Calculated properties

| formula | method | d_min(C–Rh), adsorbate C to surface Rh [Å] | carbon–hydrogen bond length in the adsorbate [Å] |
|---|---|---|---|
| Rh(111) with adsorbed CH | rev-vdW-DF2 | 1.97 | 1.10 |